Calculated properties

Within HSE06 hybrid DFT, HfVSn₂O₈ (Immm) is found to have an average distance between Hf and its 6 nearest neighbours of 2.068 Å.
Within HSE06+D3, Hf₂TiPtS₈ (P2/m) is found to have an average distance between Hf and its 6 nearest neighbours of 2.513 Å.
Within r²SCAN+D3(BJ), HfZr₄SSe₉ (Cm) is found to have an average distance between Hf and its 6 nearest neighbours of 2.627 Å and an average distance between Zr and its 6 nearest neighbours of 2.682 Å.
BaPbHfZrO₆ (Cm) was studied in HSE06 hybrid DFT, where its average distance between Hf and its 6 nearest neighbours equals 2.078 Å and its average distance between Zr and its 6 nearest neighbours equals 2.105 Å.
Within r2SCAN meta-GGA, HfZr₃P₃O (Immm) is found to have an average distance between Hf and its 6 nearest neighbours of 2.559 Å.
Within r2SCAN meta-GGA, LiHfZrN₃ (C2/m) is found to have an average distance between Hf and its 6 nearest neighbours of 2.218 Å and an average distance between Zr and its 6 nearest neighbours of 2.239 Å.